{"formula": "V_O near the a-La2O3/a-SiO2 interface", "case": "site in the amorphous SiO2 film, 3.3 Å off interface 1, CN = 2 (Si)", "xc": "r2SCAN", "remark": "one site in one model; a metastable level in HSE06; the same calculation in HSE06 missed its lab check", "(+2/+1) charge transition level above the VBM of amorphous La2O3 [eV]": 0.30, "(0/-1) charge transition level above the VBM of amorphous La2O3 [eV]": 3.51}
{"formula": "V_O near the a-La2O3/a-HfO2 interface", "case": "site in the amorphous La2O3 film, 2.3 Å off interface 1, CN = 4 (La)", "xc": "HSE06", "remark": "one site in one model; the glass itself may hold the carrier; includes a wider rearrangement of the stack; a lower structure may be missing; this method missed its lab check", "(+2/0) charge transition level above the VBM of amorphous La2O3 [eV]": 3.79, "EC − Et (+2/0, a-La2O3) [eV]": 0.93, "(+2/0) charge transition level above the VBM of amorphous HfO2 [eV]": 4.48, "EC − Et (+2/0, a-HfO2) [eV]": 1.07}